At the DFT-r2SCAN level, interstitial H at the core of the pure-edge Lomer dislocation with Ga core atoms in GaP [F4̄3m, #216] (Burgers vector 1/2⟨110⟩, line along ⟨110⟩, glide plane (001), core structure: 5/7 ring, one defect per 15.4 Å of line) (remark: the crystal between the cell's cores is strongly sheared) shows a distance between hydrogen and its closest atom in the bulk, charge +1 of 1.42 angstrom and a Löwdin partial charge of H in the bulk for the +1 charge state of -0.02 e.